Calculated properties

DFT-PBEsol gives a potassium dopant on a zinc site in zinc oxide (ZnO) (charge -1) a K self-force constant along the softest principal axis of 6.8 eV/Å², an intermediate principal on-site spring constant k_mid of potassium of 7.0 eV/Å² and an on-site force constant of K along the stiffest direction of 7.0 eV/Å².